Simulation summary

LDA run on tetragonal Pt2In3Ga (#115), +2% uniaxial deformation along [100] finished: mean density of states in a window of roughly ±0.2 eV centred on EF = 0.385 states/eV per atom, strain energy = 1.057 meV per atom, longitudinal stress in uniaxial tension (+) or compression (−) = 1.162 GPa